DFT results

When ZnCuRh4O8 (F-43m) (-3.6% equibiaxial strain in (111)) is calculated with PBE+U, the electronic density of states near the Fermi level (within about 0.4 eV) is 0.384 states/eV per atom, the energy relative to the unstrained structure is 21.78 meV atom⁻¹ and the direction-averaged in-plane stress σip (positive for tension) is -7.824 GPa.
When ScNi6C2Te2 (Pm) is calculated with PBE+rVV10L, the electronic density of states near the Fermi level (within about 0.4 eV) is 0.559 states/eV per atom.
We ran revPBE on delta3-MoN and found that its electronic density of states near the Fermi level (within about 0.4 eV) is 0.400 states/eV per atom.
When SnWO5 (Pmma) is calculated with rev-vdW-DF2, the electronic density of states near the Fermi level (within about 0.4 eV) is 0.166 states/eV per atom.
We ran r2SCAN on SiGe5Sb8 (Pm) and found that its electronic density of states near the Fermi level (within about 0.4 eV) is 0.355 states/eV per atom.
When Pb3Si3P8 (P-6) (using the Ge3Si3P8 cell parameters) is calculated with LDA, the electronic density of states near the Fermi level (within about 0.4 eV) is 0.436 states/eV per atom.
When W3Ru2Si10 (C2/m) is calculated with revTPSS, the electronic density of states near the Fermi level (within about 0.4 eV) is 0.193 states/eV per atom.
We ran r2SCAN+SOC on SnCSe4 (C2/m) and found that its electronic density of states near the Fermi level (within about 0.4 eV) is 0.349 states/eV per atom.